Calculated properties

RPBE gives O-decorated Σ11 (113)[11̄0] STGB of FCC Ir (1.17 at/nm² of solute) (remark: the same calculation in r2SCAN missed its lab check) a minimum segregation energy over all sites, relative to the most stable bulk Ir site (negative if bound) of -0.64 eV.